Computed values

Task: estimate the r2SCAN result for Cu₂HgSiTe₂S₂ in C2.
Answer: lattice thermal conductivity along the c axis at 300 K (BTE, r2SCAN) 1.59 W m-1 K-1